Simulation summary

We ran r2SCAN+SOC on Ti substituting for Ta (14-fold site) in Ta3W2Mo4 in P-3m1 (1 in 12) and found that its density of states within about 0.4 eV of the Fermi energy is 0.520 states/eV per atom.

When a neutral missing Sn atom (v_Sn) in tetragonal SnCuTi2 in P4/mmm, tetragonal (32-atom host supercell, chemical potentials taken from the elemental phases) is calculated with PBEsol, the formation energy E_f is 3.43 eV.

We ran HSE06 on the (10-10) surface of Ba3Se2Po in P-3m1 (4.1 Å film) and found that its calculated direct gap Eg,dir is 1.834 eV.

We ran PBEsol on the (100) surface of tetragonal Zr4HfC4 in I4/m, tetragonal (11.1 Å thick layer) and found that its density of states within about 0.2 eV of the Fermi energy is 0.293 states/eV per atom.

We ran HSE06 on Sn replacing Sc (Sn_Sc) in a sheet of ScPS4 (substituted fraction x = 1/6) (remark: doubtful) and found that its conduction band minimum below the vacuum level is 5.38 eV.

We ran PBEsol on Bi substituting for Sb in Zr6PtSb2 in P31m (1 in 12) and found that its density of states within about 0.4 eV of the Fermi energy is 0.728 states/eV per atom.

When monoclinic ZnHg4CdS6 in Cm, monoclinic is calculated with PBEsol, the lowest zone-center optical phonon frequency (negative if imaginary) is 26.17 cm⁻¹.

We ran HSE06 on a neutral missing O atom (v_O) (site 2 of 2) in rhombohedral SnHfCd2O6 in R3, rhombohedral (30-atom simulation cell) (remark: doubtful: a label or description may not fit the structure that was computed) and found that its calculated largest eigenvalue gap in the neighborhood of the Fermi level is 2.231 eV and its calculated energy gap between occupied and unoccupied states is 2.231 eV.

We ran r²SCAN on a neutral Si vacancy (site 1 of 8) in SiGe in R3m (48-atom cell, Si-rich) (remark: doubtful) and found that its formation energy E_f is 2.76 eV.

When the (11-20) surface of La2CoRhO6 in R-3 (11.2 Å film) is calculated with PBEsol+DMFT, the largest screened d-shell local moment in the paramagnetic phase is 3.676 μB and the largest unscreened (instantaneous) d-shell local moment is 3.725 μB.

When the (100) surface of SrPdSi3 in I4mm (6.4 Å film) is calculated with r2SCAN+SOC (remark: doubtful: it includes the strain energy of another functional's geometry), the surface energy σ is 0.92 J m-2.

We ran PBEsol on Hg replacing Zn (Hg_Zn) (site 3 of 4) in rhombohedral Zn4S3Se in R3m, rhombohedral (substituted fraction x = 1/16) and found that its calculated largest eigenvalue gap in the neighborhood of the Fermi level is 1.367 eV and its calculated energy gap between occupied and unoccupied states is 1.367 eV.